Calculated properties

Within HSE06 hybrid DFT, Cs2NaLiTeSe (I212121) (remark: doubtful: it includes the strain energy of another functional's geometry) is found to have a mixing enthalpy with respect to P-4m2 Cs2NaLiTe2 and P-4m2 Cs2NaLiSe2 of 10.20 meV/atom.